Calculations on a short-circuited Ru(0001)/Hf0.5Zr0.5O2(001)/Ru(0001) capacitor with a polar Pca2_1 film (8 cation planes thick, ordered alloy, hcp Ru strained to fit the film, abrupt single-domain model, polarization counted from cubic fluorite, polarized from bottom to top, with one O vacancy in the outermost layer at the bottom interface, one per 79 Å², neutral cell) with RPBE on r²SCAN+rVV10 geometries (remark: not checked against measurements; the electrode is strained by up to 5.9%) yield a vacancy formation energy (relative to O2 at 0 K, uncorrected) of 2.92 eV.
With r²SCAN+rVV10, we obtain for a short-circuited Mo(110)/Hf0.5Zr0.5O2(001)/Mo(110) capacitor with a polar Pca2_1 film (8 cation planes thick, ordered alloy, bcc Mo strained to fit the film, abrupt single-domain model, polarization counted from cubic fluorite, polarized from bottom to top, with one O vacancy between cation planes 1 and 2 from the bottom, on a site that is threefold in the bulk, one per 79 Å², neutral cell) (remark: not checked against measurements) a vacancy formation energy (relative to O2 at 0 K, uncorrected) of 5.96 eV, a number of electrons that the defect gives the bottom electrode's own atoms (Bader) of 0.42 and a number of electrons that the defect gives the top electrode's own atoms (Bader) of 0.03.